{"compound": "amorphous SiO2 with 4.1 OH per nm²", "system": "band of the Si-O stretch of OH bonded to Si (mixed with the motion of the slab's own bonds; the 2nd highest in wavenumber of 3 such; 3 modes per cell) at the reacting site after the step O-H* + O-Ru(C5H5)* → (O)2Ru* + CpH (earlier: RuCp2 binds at O-H and loses Cp as CpH), 1.5 nm² cell", "method": "r²SCAN+rVV10", "remark": "such values missed their lab check in r2SCAN+rVV10; one small patch, and a learned potential made the glass; the product may have lower forms", "lowest harmonic frequency in the band [cm-1]": 950, "upper end of the band's harmonic frequency range [cm-1]": 973}
{"compound": "β-Si3N4(0001) with 6.0 NH2/nm² and 6.0 NH/nm²", "system": "band of the bend of CH bonded to two C and Ru (mixed with the C-C stretch of CH bonded to two C and Ru; the 3rd highest in wavenumber of 4 such; 2 modes per cell) at the reacting site after the step N-H* + RuCp2 → N-Ru(C5H5)* + CpH, 1.5 nm² cell", "method": "r²SCAN+rVV10", "remark": "such values missed their lab check in r2SCAN+rVV10; the product may have lower forms", "lowest harmonic frequency in the band [cm-1]": 992, "upper end of the band's harmonic frequency range [cm-1]": 1006}
{"compound": "hydroxylated bixbyite-phase Y2O3(111) with 3.1 × 10¹⁴ bridging OH per cm²", "system": "band of the O-H stretch of OH bonded to three Y (2 modes per cell) at the reacting site before the step O-H* + MoO2Cl2 → O-MoO2Cl* + HCl, 1.9 nm² cell", "method": "r²SCAN+rVV10", "remark": "such values missed their lab check in r2SCAN+rVV10", "lowest harmonic frequency in the band [cm-1]": 3807, "upper end of the band's harmonic frequency range [cm-1]": 3811}
{"compound": "adsorbate-free monoclinic ZrO2(-111)", "system": "band of the rock of CH3 bonded to N (mixed with the antisymmetric N-C stretch of CH3 bonded to N; the 2nd highest in wavenumber of 3 such; 3 modes per cell) at the reacting site after the step SiMe3(NMe2) → SiMe3* + NMe2*, 1.3 nm² cell", "method": "r²SCAN+rVV10", "remark": "such values missed their lab check in r2SCAN+rVV10; the product may have lower forms", "lowest harmonic frequency in the band [cm-1]": 1117, "upper end of the band's harmonic frequency range [cm-1]": 1140}
{"compound": "amorphous InGaZnO4 with 6.9 OH per nm²", "system": "band of the scissor of CH2 bonded to C and O (3 modes per cell) at the reacting site after the step O-H* + Si(OEt)4 → O-Si(OEt)3* + EtOH, 1.2 nm² cell", "method": "r²SCAN+rVV10", "remark": "such values missed their lab check in r2SCAN+rVV10; one small patch, and a learned potential made the glass; the product may have lower forms", "lowest harmonic frequency in the band [cm-1]": 1501, "upper end of the band's harmonic frequency range [cm-1]": 1513}
{"compound": "Ir(111) (clean)", "system": "band of the rock of CH3 bonded to Ir (mixed with the rock of CH3 bonded to Ga; 2 modes per cell) at the reacting site after the step GaMe3 → GaMe2* + Me*, 1.0 nm² cell", "method": "r²SCAN+rVV10", "remark": "such values missed their lab check in r2SCAN+rVV10; the product may have lower forms", "lowest harmonic frequency in the band [cm-1]": 760, "upper end of the band's harmonic frequency range [cm-1]": 765}
{"compound": "Mo(110) (clean)", "system": "band of the antisymmetric deformation of CH3 bonded to Si (2 modes per cell) at the reacting site after the step SiHMe3 → SiMe3* + H*, 1.1 nm² cell", "method": "r²SCAN+rVV10", "remark": "such values missed their lab check in r2SCAN+rVV10; the product may have lower forms", "lowest harmonic frequency in the band [cm-1]": 1429, "upper end of the band's harmonic frequency range [cm-1]": 1442}
{"compound": "TiN(111) capped by a complete O layer occupying the sites the next N layer would take, one O in three bearing H", "system": "band of the antisymmetric Ti-O stretch of OH bonded to three Ti (mixed with the antisymmetric Ti-O stretch of O bonded to Mo and three Ti; 5 modes per cell) at the reacting site after the step O-H* + MoO2Cl2 → O-MoO2Cl* + HCl, 0.9 nm² cell", "method": "r²SCAN+rVV10", "remark": "such values missed their lab check in r2SCAN+rVV10; an idealized termination; the product may have lower forms; less sure, as it couples to atoms that were held", "lowest harmonic frequency in the band [cm-1]": 350, "upper end of the band's harmonic frequency range [cm-1]": 373}